DFT results

When CaMnF6 (Fm-3m) is calculated with r2SCAN meta-GGA, the calculated electronic band gap is 3.37 eV.

We ran HSE06 hybrid DFT on the (110) surface of MgIr4 (I4/m) (17.2 Å film) and found that its calculated electronic band gap is 0.00 eV.